Calculated properties

We ran DFT-LDA on CuInSn [P4₂/mmc] and found that its density of states N(E) averaged over approximately EF ± 0.4 eV is 0.348 states/eV per atom.

When CsRb2Au3 [P4/mmm] is calculated with TASK, the calculated minimum vertical band gap is 3.007 eV.

We ran HSE on GeNb₂Si₇W₂ [P4mm] and found that its calculated band gap is 0.0 eV.

We ran r²SCAN on MgGa2Se4 [Fd-3m] (on the lattice of MgSc2Se4) and found that its lowest q = 0 optical phonon frequency ν_opt (minus sign if imaginary) is 53.95 1/cm.

When CsH₆InLiRb [P3m1] (+1.6% biaxial strain in the (0001) plane) is calculated with r²SCAN (remark: without LO-TO splitting), the ω_max(Γ) is 1363 1/cm.

When Co3Al2Ge [Cmmm] (on the lattice of Co3Ga2Ge) is calculated with GGA-PBEsol, the density of states N(E) averaged over approximately EF ± 0.2 eV is 0.447 states/eV per atom, the spin polarization near EF is 49.35 % and the largest atomic spin magnetic moment is 0.491 μ_B.

We ran Hartree-Fock on Al4SiGe3P4 [Cm] and found that its calculated band gap is 6.5 eV.

We ran PBEsol+DMFT on BaN₂Ti [P4/nmm] and found that its maximum long-time d-shell magnetic moment in the paramagnetic phase is 0.020 μ_B and its highest instantaneous on-site magnetic moment of the d electrons is 1.382 μ_B.

We ran MS-B86bl on CaCuGaSr [R3m] and found that its density of states N(E) averaged over approximately EF ± 0.2 eV is 0.771 states/eV per atom and its mean magnitude of the group velocity on the Fermi surface is 3.923 10⁵ m/s.

When KAsTe2 [R3m] is calculated with HSE, the calculated band gap is 1.2 eV.

When Cd2Be5Te7 [R3m] is calculated with GGA-PBEsol, the E_f is -0.3 eV per atom.

When C₄HfSi₃ [Amm2] (on the lattice of TiSi3C4) is calculated with PET-OMAD-S (machine-learned potential), the lowest q = 0 optical phonon frequency ν_opt (minus sign if imaginary) is 111.3 1/cm.

We ran HSE on C₃VZr₂ [P4/mmm] and found that its calculated band gap is 0.0 eV.

We ran HSE12s on NZnZr₂ [P6₃/mmc] and found that its calculated band gap is 0.0 eV.

We ran GGA-PBEsol on LaIr [P63/mmc] and found that its bulk resistivity at room temperature is 17 μΩ-cm.

We ran GGA-PBEsol on CsMgBeI5 [P1] and found that its G_Hill is 3.45 GPa, its Young's modulus E in the Hill approximation is 8.95 GPa, its Poisson's ratio (Hill) is 0.298, its polycrystalline longitudinal elastic wave velocity vl is 1.709 km/s and its isotropic aggregate VS is 0.916 km/s.

When CrNi₂Pd [P4/mmm] is calculated with r2SCAN+rVV10, the calculated band gap is 0.0 eV.

We ran HSE on SbTe₅ [P2/m] (+3% biaxial strain in the (001) plane, other dimensions held) (remark: doubtful: the k-mesh, or the interpolation on it, may be too coarse) and found that its density of states N(E) averaged over approximately EF ± 0.2 eV is 0.396 states/eV per atom.

We ran HSE on Al₃As₆Ga₂In [P3m1] (+3% biaxial strain in the (0001) plane) and found that its cell length a is 4.178 Å, its unit-cell parameter c is 19.82 Å, its density is 4.349 g/cm^3, its ⟨dNN⟩ is 2.490 Å, its shortest Ga–neighbor distance in the first coordination shell is 2.480 Å and its maximum first-shell Ga–neighbour separation r_max is 2.535 Å.

We ran HSE on Mn2InSn [P4/mmm] (remark: not the ground state; doubtful) and found that its lowest q = 0 optical phonon frequency ν_opt (minus sign if imaginary) is 53.36 1/cm.

When Rb2V2Br3Cl3 [Pm] is calculated with PBEsol+DMFT (remark: not the ground state), the maximum long-time d-shell magnetic moment in the paramagnetic phase is 2.954 μ_B and the highest instantaneous on-site magnetic moment of the d electrons is 3.036 μ_B.

When BCuO₂ [C2/c] is calculated with r2SCAN+D3(BJ), the ω_max(Γ) of the simulation cell is 1256 1/cm.

When IrMn₃Rh₂Sn₃Ti₃ [Imm2] is calculated with PET-OMat-S (machine-learned potential), the E_f is -0.4 eV per atom.

When wurtz-stannite CdCu₂Se₄Si (+2.25% shear strain between [100] and [001]) is calculated with GGA-PBEsol, the lowest q = 0 optical phonon frequency ν_opt (minus sign if imaginary) is 38.37 1/cm.

We ran PET-OMAD-S (machine-learned potential) on AlPdTe₄ [C2/m] and found that its B0 is 56 GPa.

We ran HSE on IrY [P6₃/mmc] (on the lattice of LaIr) and found that its calculated band gap is 0.0 eV.

We ran MS-B86bl on C₃CdN₆Zn₂ [C2/m] and found that its energy relative to the composition-weighted average of CdCN₂ and ZnCN₂ in their R-3m forms is 10.49 meV atom⁻¹.

We ran WC on AlAu₂GaS₄ [I-4] and found that its calculated minimum vertical band gap is 0.493 eV.

We ran r²SCAN on Ga₄LuY₃ [Cm] and found that its V/N is 23 A^3/atom.

When 2H-MoTe2 [P63/mmc] (+4.5% shear strain between [1-100] and [0001]) is calculated with DFT-LDA, the lowest q = 0 optical phonon frequency ν_opt (minus sign if imaginary) is 22.10 1/cm.

We ran r2SCAN+rVV10 on InMg₃Ni₂Rh₂ [Fmmm] (+1.5% biaxial strain in the (100) plane) and found that its density of states N(E) averaged over approximately EF ± 0.2 eV is 0.226 states/eV per atom, its strain-induced change in total energy is 3.865 meV atom⁻¹ and its average in-plane stress (tensile positive) is 2.880 GPa.

We ran MACE-MPA-0 (machine-learned potential) on CuHf [P4/nmm] and found that its V/N is 17 A^3/atom.